Calculated properties

With transition-state theory on rev-vdW-DF2//r2SCAN+rVV10, we obtain for the reaction Co(C5H5)* + H2 → CoH(C5H5)* + H* (with that H on an atom that held the fragment) on methylated amorphous SiO2 (a model of SiOCH), with 2.8 Si-CH3 and 1.4 OH per nm², carrying the product of O-H* + CoCp2 → O-Co(C5H5)* + CpH (1.45 nm² cell, gas at 10 Pa) (remark: not checked against measurements; a spin crossing wasn't calculated; one patch of a glass that a learned potential made; the precursor's own reaction is doubtful; the slab may have a lower form; with estimated vibrations) a log10 of the rate constant from the adsorbed state in s⁻¹ at 250 °C of 5.8. Calculations on the reaction O-H* + HfCpCl3 → O-HfCl3* + CpH (HfCpCl3 = trichloro(cyclopentadienyl)hafnium) at a full inhibitor layer of aniline (bound by aniline + OH* → C6H6N* + H2O; 4.2 per nm²), less one molecule per cell, on OH-terminated amorphous HfO₂ (6.7 OH nm⁻²) (1.19 nm² cell, gas at 10 Pa) with transition-state theory on optB88-vdW//r2SCAN+rVV10 (remark: not checked against measurements; one patch of a glass that a learned potential made; with estimated vibrations) yield a log10 of the rate constant from the adsorbed state in s⁻¹ at 250 °C of -0.6.